PBEsol run on MgTiPd2 (Fm-3m) finished: bulk modulus = 141 GPa
HSE06 run on PdTe2 (P-3m1), +2% uniaxial strain along [11-20] finished: calculated band gap = 0.0 eV; vs experimental value: unstrained PdTe2 (C6, P-3m1): band gap = 0 eV (a metal, no gap)
PBEsol run on Cd7Se6Te (R3m, #160) finished: volume = 29 Å³/atom
MS0 run on VRuPt2 (P4/mmm, #123), on the lattice of VFePt2 finished: density of states within about 0.2 eV of the Fermi level = 0.920 states/eV per atom, mean Fermi velocity = 3.268 10⁵ m/s
r2SCAN run on Zr4CuRh (P4/mmm, #123) finished: lattice constant a = 3.268 Å, lattice constant c = 10.89 Å, density = 7.584 g/cm³, mean distance to the nearest neighbour = 2.856 Å, mean distance from Cu to its 8 nearest neighbours = 2.873 Å
r2SCAN run on Ni3Ag (Pm-3m) finished: net magnetic moment = 0.4 μB/atom
r2SCAN run on ZrPdGa (P-6m2, #187) finished: volume = 17 Å³/atom
r2SCAN run on SiGe3N4O2 (P1, #1) finished: mean distance from Ge to its 4 nearest neighbours = 1.810 Å
evGW0@r2SCAN run on RbAgZnO2 (I4mm), on the lattice of RbKZnO2 finished: calculated band gap = 1.5 eV
PET-OMat-S (machine-learned potential) run on OsPdSb (F-43m, #216) finished: volume = 19 Å³/atom
vdW-DF-C09 run on Pd7In (I4/mmm), +1% uniaxial strain along [100] finished: density of states within about 0.2 eV of the Fermi level = 1.276 states/eV per atom
SevenNet-0 (machine-learned potential) run on BaNaAuF6 (C2, #5) finished: volume = 19 Å³/atom
PET-OMAD-S (machine-learned potential) run on Mg3SnSe4 (I-42m, #121) (remark: without LO-TO splitting) finished: highest zone-center phonon frequency = 283 cm-1
r2SCAN run on InAlSn2 (P4/mmm, #123) finished: formation energy = 0.2 eV/atom
PBEsol run on RbKAuAs (P21/m, #11) (remark: doubtful) finished: static dielectric constant = 13
r2SCAN run on Ag2FeBr4 (Cmmm) finished: net magnetic moment = 0.6 μB/atom